Calculated properties

compound, symmetry, theory, result, observed
livingstonite (HgSb4S8), -, r²SCAN0, formation enthalpy -0.28 eV atom⁻¹, -
iron digermanide, "I4/mcm, No. 140", PBE0, cell length a 5.982 angstrom; lattice parameter c 4.949 angstrom, "a = 5.911, c = 5.001 Å (C16 type)"